compound	symmetry	method	E_f [eV per atom]
ordered Mg₀.₅Zn₀.₅F₂	Cmmm	PBEsol+D3(BJ)	-2.90